Simulation summary

With r²SCAN on HSE06 geometries, we obtain for the point defect Co_Ge in Ge (at the measured lattice, charge 0, spin 1/2, about C3v symmetry, nucleus: Ge with 1 Co at 2.38 Å and 3 Ge at 2.44 to 2.47 Å, 2.38 Å from the atom with the most spin, mean of 3 alike) (remark: may be spin-contaminated; the isotropic part lacks core polarization) a ⁷³Ge Fermi contact hyperfine interaction of 2.22 MHz and an anisotropic ⁷³Ge hyperfine coupling constant b (A∥ = a + 2b) of 4.76 MHz.
With HSE06 on r²SCAN geometries, we obtain for a Ga atom (neighbours O at 1.84, 1.86, 2.08 and 2.18 Å; H at 1.54 Å; nearest metal Ga at 3.08 Å; 1.54 Å from the defect) at an O vacancy with two H 3.5 and 4.1 Å away (charge 0; as two H on metals; the missing O was bonded to 1 In and 2 Ga; the metals nearest to the vacant site are Ga at 2.0 Å, In at 2.0 Å, Ga at 2.3 Å, In at 3.0 Å and In at 3.5 Å) in amorphous ternary oxide containing indium and gallium in a mole ratio of 1 to 2 (remark: such values missed their lab check; a learned potential made the glass) a gallium-71 quadrupolar coupling C_Q of 30.5 MHz and an EFG tensor asymmetry of 0.21.
With detailed balance with unit sticking on r²SCAN+rVV10//rev-vdW-DF2, we obtain for Al(acac)(CH3)2 adsorbed on Al/Ru-terminated RuAl(110) (acac: acetylacetonate) (remark: the same calculation in rev-vdW-DF2 missed its lab check on binding energies; the slab's lower magnetic state isn't used) a log10(k_d/s⁻¹) for desorption at 200 °C of -7.8, a log10(k_d/s⁻¹) for desorption at 300 °C of -2.8 and a log10(k_d/s⁻¹) for desorption at 400 °C of 0.6.
With r²SCAN on HSE06 geometries, we obtain for the point defect Tc_Si in 4H-SiC (4H polytype, charge +1, spin 1, on the quasi-cubic site of Si, about C3v symmetry, nucleus: Si with 4 C at 1.87 to 1.91 Å, 3.09 Å from the atom with the most spin, mean of 3 alike) a Voronoi spin population of the atom of 0.021 electrons.
Calculations on B diffusion along the symmetrical [1-10] tilt boundary (Σ = 3, (112) boundary plane) in face-centred cubic Rh with DFT-PBEsol (remark: the same calculation in r2SCAN missed its lab check) yield a diffusion barrier of interstitial B along [1-10] of 1.18 eV and a diffusion barrier of interstitial B along [11-1] of 2.89 eV.
Calculations on an O atom (bonded to 3 In and 1 Zn; 3.24 Å from the defect) at an O vacancy (charge +2; the missing O was bonded to 1 In and 3 Zn; nearest metals Zn at 2.2 Å, Zn at 2.4 Å, Zn at 2.4 Å, In at 2.6 Å and Zn at 3.1 Å) in amorphous ternary oxide containing indium and zinc in a mole ratio of 1 to 3 with LAK on r²SCAN geometries (remark: such values missed their lab check; a learned potential made the glass) yield a C_Q(¹⁷O) of -1.95 MHz.
With DFT-HSE06, we obtain for the point defect Hg_Si in α-quartz SiO2 (charge -1, spin 1/2, about C2 symmetry, nucleus: O with 1 Si at 1.58 Å and 1 Hg at 2.20 Å, 2.2 Å from the atom with the most spin, mean of 2 alike) (remark: the sign means little, as η is near 1) a ¹⁷O NQCC of -5.31 MHz and an asymmetry parameter of the electric-field-gradient (EFG) tensor of 0.94.
Calculations on an O atom (neighbours Ga at 1.91 Å (which has 3 O), Zn at 2.00 Å (4 O), Zn at 2.00 Å (4 O), Zn at 2.17 Å (4 O); 2.48 Å from the defect) at an O vacancy (charge 0; the missing O was bonded to 1 Ga and 3 Zn; nearest metals Ga at 1.4 Å, Zn at 1.7 Å, Zn at 2.0 Å, Zn at 2.3 Å and Zn at 3.4 Å) in amorphous ternary oxide containing gallium and zinc in a mole ratio of 1 to 5 (broadening = 1 eV, energy calibrated to expt. ZnO peak) with LAK with a full core hole on r²SCAN geometries (remark: not checked against measurements; a learned potential made the glass) yield an O K-edge absorption intensity at the top of peak 1 of 2 (as a cross section) of 1.12 Mb and an O K-edge XAS peak cross-section (peak 2 of 2) of 0.59 Mb.
With ωB97M-V//r²SCAN+rVV10, we obtain for Ti(NMe2)4 adsorbed on GaN(0001), with OH on three in four of the top Ga atoms and H2O on the rest (coverage 0.95 per nm², reacted: TiC8H25N4 (with H from the surface, on O)) (remark: not checked against measurements; the slab has an unscreened polarization field; the surface is metastable, as it has a lower form; other products may be lower) a reaction energy for chemisorption from the gas, with reaction at the surface (negative = exothermic) of -1.28 eV.
With rev-vdW-DF2, we obtain for NH2NH(ads) → NH2N(ads) + H(ads) on the Ir(100) surface (remark: not checked against measurements) an energy of reaction with all species adsorbed separately of -0.11 eV.
Calculations on the gas-phase proton-transfer reaction GeCl(OH)3 + H2O → Ge(OH)4 + HCl with PBE0-D3(BJ)//ωB97X-D3(BJ) (remark: the same calculation in ωB97M-V missed its lab check on activation energies) yield an activation enthalpy at 298 K relative to the separated reactants on the singlet surface of 37.0 kJ/mol.
With DFT-r2SCAN, we obtain for bulk diffusion of Mn in Ru (remark: this method missed its lab check) a diffusion barrier of the Mn_RuV_Ru pair of 2.22 eV.